{"formula": "the reaction CH3CH(CH3)N* → CH3C(CH3)N* + H* on Ni/Si-terminated NiSi(111)", "xc": "harmonic transition-state theory on RPBE//rev-vdW-DF2", "log10 of the forward rate constant in s⁻¹ (200 °C)": 8.1, "log10 of the forward rate constant in s⁻¹ (300 °C)": 8.9, "log10 of the forward rate constant in s⁻¹ (400 °C)": 9.5, "log10 of the backward rate constant in s⁻¹ (300 °C, per site at unit coverages)": 8.8}
{"formula": "a shorted capacitor of wurtzite Al0.67Sc0.33N (0001) between Ir-ended IrAl(001) electrodes", "case": "8 cation planes thick, ordered alloy with zigzag chains of the rarer cation, CsCl-type IrAl strained to fit the film, abrupt single-domain model, planes counted from the interface that the polarization points away from", "xc": "r²SCAN+rVV10", "remark": "not checked against measurements; the electrode is strained by up to 5.7%", "density of states at the Fermi level in cation plane 7 [per eV per cation]": 0.015, "density of states at the Fermi level in cation plane 8 [per eV per cation]": 0.048}
{"formula": "wet-chemical oxidation of the Ge-H bond in a Ge(SiH3)3-H cluster representing SiGe by aqueous HO2⁻", "case": "extra explicit H2O: 3, etchant: 1 mol/L, mechanism: one-step oxidation", "xc": "ωB97M-V/SMD//B3LYP-D4", "remark": "this method missed its lab check; the change with temperature is unreliable; probably too high, as this functional overestimates saddles with a long O-O bond; ωB97M-V's barriers for Ge and SiGe are far above those from measured etch rates", "Gibbs energy barrier at 80 °C (largest rise from the reactants or any minimum reached first) [kJ/mol]": 135.0, "log10 of the Eyring rate per bond in s⁻¹ (80 °C, 1 mol/L of etchant)": -7.1}
{"formula": "formation of the OH⁺/F⁻ ion pair in electron collisions with free HOF molecules", "xc": "PBE0-D3(BJ)//ωB97X-D3(BJ)", "remark": "not checked against measurements", "thermochemical threshold energy at 0 K [eV]": 11.68}
{"formula": "2H-WS2", "sg": "P63/mmc", "case": "Ga on W's site", "xc": "r²SCAN+rVV10 with HSE06 band edges", "remark": "a lower state may be missing; such peaks were too low in GaN; this method missed its lab check on levels", "emission peak if radiative (electron capture at charge 0) [eV]": 1.00}
{"formula": "substitutional fluorine impurity (F_O) in an amorphous oxide of In and Zn in the atomic ratio 1:1", "case": "mean over sites, Fermi level at the conduction band minimum, against ½F2 and ½O2", "xc": "DD-PBE0", "remark": "a learned potential made the glass; not checked against measurements; some sites trap no further electrons", "formation energy (charge +1) [eV]": -1.06}
{"formula": "the aqueous reaction NH3 + Ta(O)(OH)2(OTa(O)(OH)2) → Ta(O)(OH)2(NH2) + Ta(O)(OH)3", "case": "undissociated molecules at 1 mol/L in pure water, no explicit solvent", "xc": "DLPNO-CCSD(T)/CBS//B3LYP-D4 plus ωB97M-V/SMD solvation", "remark": "checked against only a few measurements", "Gibbs energy of reaction at 25 °C [kJ/mol]": 53.0}
{"formula": "acid dissociation [Ge(HO2)(OH)3(H2O)] ⇌ [Ge(HO2)(OH)4]⁻ + H⁺ in water", "case": "ligand, in any protonation state: peroxide", "xc": "r²SCAN-D4/SMD//B3LYP-D4 with no outer waters and a literature proton hydration energy", "remark": "the same calculation in ωB97M-V/SMD missed its lab check; the method's mean absolute error on like measurements is 4.0 log units", "pKa at 25 °C": 3.1}
{"formula": "Al7BN8", "sg": "#8", "case": "As interstitial defect, ordered phase of the alloy, optimal growth conditions for incorporation, As chemical potential 0 eV relative to its elemental reference", "xc": "r²SCAN with HSE06 band edges", "remark": "a lower state may be missing; not checked against measurements", "formation energy with Fermi level at valence band top (charge +2) [eV]": 0.64, "formation energy with Fermi level at valence band top (charge +1) [eV]": 3.16, "formation energy with Fermi level at valence band top (charge 0) [eV]": 6.16, "formation energy with Fermi level at valence band top (charge -1) [eV]": 9.42, "formation energy with Fermi level at valence band top (charge -2) [eV]": 13.80, "formation energy with Fermi level at valence band top (charge -3) [eV]": 18.78}
{"formula": "substitutional H on an O site in amorphous indium gallium oxide (In/Ga = 1/2)", "case": "H bound to Ga/In at 1.72/2.01 Å, q = +1, no O closer to H than the one at 2.52 Å", "xc": "r2SCAN meta-GGA", "remark": "a learned potential made the glass; this method's wavenumbers just missed their lab check", "highest harmonic wavenumber of H [cm-1]": 1457, "Bader charge of H [e]": -0.50}
{"formula": "the gas-phase dissociative ionization e⁻ + BH(NMe2) → B(NMe2) + H⁺ + 2 e⁻", "xc": "ωB97M-V//ωB97X-D3(BJ)", "remark": "not checked against measurements", "thermochemical threshold energy at 0 K [eV]": 16.31}
{"formula": "β-Si3N4 (0001) with surface densities of 6.0 nm⁻² for NH2 and 6.0 nm⁻² for NH", "case": "surface N atom (bonded to 2 H and Si, and to Al of the adsorbate; donating an H bond to N; level with the adsorbate-free surface's top heavy atom; one of 2 alike) beside the adsorbed product of the step N-H* + AlMe2(OiPr) → N-AlMe(OiPr)* + CH4, at a coverage of 0.67/nm²", "xc": "HSE06 ΔSCF on r²SCAN+rVV10 geometries", "remark": "its lab check passed, but had no case like this; the product may have lower forms", "core-level N 1s binding energy (from the vacuum level of the adsorbate-free surface, calibrated to one measured line) [eV]": 402.74, "core-level N 1s binding-energy shift (relative to the substrate's own line) [eV]": 2.30}